DFT results

Within rev-vdW-DF2, Ru(acac)2(CO)2* → Ru(acac)(CO)2* + acac* (acac = acetylacetonate) on Ru(10-15) with a preadsorbed NH layer of 5.9 per nm² (1.69 nm² cell, acac: acetylacetonate) (remark: the layer rearranges into a higher form than its reference, and a lower one may exist; the search may have missed a lower arrangement of the layer; DFT didn't follow the whole path) is found to have a Ru-O distance in the transition state (breaking bond) of 2.09 Å, a magnitude of the transition state's imaginary frequency (rigid slab) of 115 cm-1, a net Bader charge on the adsorbate in the transition state of -1.05 e and a zero-point correction to the forward barrier of -0.09 eV.